## Zn₂InSbO₆ in C2/c, monoclinic
r2SCAN meta-GGA results
electron m* (∥ b): 0.26 mₑ
effective mass of electrons in the [101̄] direction: 0.26 mₑ
electron m* at 21° relative to the a–b plane normal: 0.28 mₑ

## alpha-PdCl₂
r2SCAN+rVV10 results
electron effective mass along [001]: 0.46 mₑ
electron m* (∥ b): 1.1 mₑ
a-axis electron effective mass: 6.4 mₑ

## Ba₄CuInS₆ in P2₁/c, monoclinic
r2SCAN+rVV10 results
electron effective mass along a direction 2° from [100]: 0.37 mₑ
electron m* (∥ b): 0.65 mₑ
electron m* at 2° relative to the a–b plane normal: 1.2 mₑ

## Rb2NbI5Cl in I4mm
r2SCAN+rVV10 results
me* in the ab plane: 1.5 mₑ
electron effective mass along [001]: 0.92 mₑ

## Li₂SrTa₂O₇ in Cmcm, orthorhombic
r2SCAN meta-GGA results
electron effective mass along [001]: 0.32 mₑ
electron m* (∥ b): 0.34 mₑ

## C₁₂H₁₈Cl₄N₂ in P1̄, triclinic
r2SCAN+rVV10 results
a-axis electron effective mass: 4.9 mₑ
electron effective mass at 6° from the b axis: 23 mₑ

## β-FeMoO₄
r2SCAN+U results
electron m* (∥ b): 2.0 mₑ
electron effective mass along a direction 8° from [100]: 16 mₑ

## Li₂Cd(CO₃)₂ in R3̄, rhombohedral
r2SCAN+rVV10 results
me* in the ab plane: 0.61 mₑ
electron effective mass along [001]: 0.69 mₑ

## Rb₂NaLiO₂ in Ibam, orthorhombic
r2SCAN+rVV10 results
electron m* (∥ b): 0.38 mₑ
a-axis electron effective mass: 0.39 mₑ
electron effective mass along [001]: 0.43 mₑ

## Na₃Al(BO₃)₂ in P3̄m1, trigonal
r2SCAN meta-GGA results
me* in the ab plane: 0.62 mₑ
electron effective mass along [001]: 0.44 mₑ

## Pb₂MgO₂Cl₂ in C2/m, monoclinic
r2SCAN+rVV10 results
electron effective mass along a direction 12° from [100]: 0.27 mₑ
electron m* (∥ b): 0.49 mₑ
electron m* at 12° relative to the a–b plane normal: 0.91 mₑ

## Sr₂La₂CoFeO₈ in Pm, monoclinic
r2SCAN+U results
electron m* (∥ b): 1.8 mₑ
a-axis electron effective mass: 2.3 mₑ